Calculated properties

According to r²SCAN, Mo₄B (P4̄m2, no. 115) has an E_f of -0.2 eV per atom. According to r2SCAN+U, T-La2CuO4 (I4/mmm) has an E_f of -2.9 eV per atom. At the r²SCAN level, lithium metathiogermanate (Li₂GeS₃) (Cmc2₁, no. 36) shows an E_f of -1.0 eV per atom. At the r2SCAN+U+rVV10 level, molybdenum(IV) fluoride (MoF₄) (R3̄, no. 148) shows an E_f of -2.6 eV per atom. At the r²SCAN level, Th₃Ga₂S₂ (Immm, no. 71) shows an E_f of -1.2 eV per atom. At the r2SCAN+rVV10 level, Cs₃Sb₂Br₆Cl₃ (P3̄m1, no. 164) shows an E_f of -1.5 eV per atom. According to r²SCAN, Ti₄In₃B₂ (P4/mmm, no. 123) has an E_f of -0.2 eV per atom. According to r2SCAN+rVV10, Ga₂CrTe₄ (P3̄m1, no. 164) has an E_f of -0.4 eV per atom.